First-principles data

[r2SCAN+rVV10] CrTi3Se6S2 in C2/m, no. 12: enthalpy of formation = -1.18 eV per atom
[r²SCAN] Ca2BiO4 in Pbam, no. 55: atomic volume = 14.3 Å³ per atom
[r²SCAN] Cu2RuO5 in P2/m, no. 10: enthalpy of formation = -0.82 eV per atom
[HSE06] delafossite CuCoO2 in R-3m, no. 166: net magnetization = 0.00 μB per atom
[r2SCAN+U] Fe21Ga7O40 in C2: atomic volume = 10.8 Å³ per atom
[PBEsol+DMFT at 600 K with a fixed double counting] ErCrCoSi2 in P4/nmm, no. 129, double counting: fixed, bands: pbesol, kelvin: 600 (remark: 4f levels left out): spectral weight on magnetic ions normalised to the total at the poorer edge of the DMFT energy gap, assigned 0 if there is no gap or a broad band sets it = 0.00 %
[r2SCAN+U+rVV10] wurtzite CoO in P63mc, no. 186: calculated VBM–CBM gap = 1.26 eV
[r²SCAN] Ag2Mg2SiO5 in Cc, no. 9: calculated density = 4.85 g/cm3, decomposition energy ΔEd (compound minus competing phases) = 27 meV per atom, atomisation energy per atom = 4.98 eV per atom
[r²SCAN] Zr18Mo8NiSi in P-6m2, no. 187: calculated VBM–CBM gap = 0.00 eV
[r²SCAN] K3Tl2Sn4 in Immm, no. 71: calculated density = 5.03 g/cm3, decomposition energy ΔEd (compound minus competing phases) = 39 meV per atom, atomisation energy per atom = 2.39 eV per atom
[r²SCAN] YCuO3 in Pnma: calculated density = 5.92 g/cm3, decomposition energy ΔEd (compound minus competing phases) = 31 meV per atom, atomisation energy per atom = 5.58 eV per atom
[HSE06] Y3CoFe3O10 in C2/m, no. 12: calculated VBM–CBM gap = 2.60 eV
[r²SCAN] Al2O3 in R-3m, no. 166: elastic shear modulus = 49 GPa, Young modulus = 123 GPa; vs experiment: Al2O3 (R-3c): Young's modulus = 390 GPa (99.5% Al2O3 ceramic); Al2O3 (phase not stated): shear modulus = 163.4 GPa
[r²SCAN] Fe2AlGe (301) surface in I4/mmm, no. 139: surface energy σ = 1.19 J/m^2
[B3LYP] Tb2Ti2O7 in C2/m, no. 12 (remark: 4f levels left out): calculated lowest direct bandgap = 5.99 eV
[r²SCAN] W7Si3 in P4/nmm: calculated density = 15.42 g/cm3, decomposition energy ΔEd (compound minus competing phases) = 3 meV per atom, atomisation energy per atom = 7.12 eV per atom, electronic density of states at the Fermi level N(EF) = 0.26 per eV per atom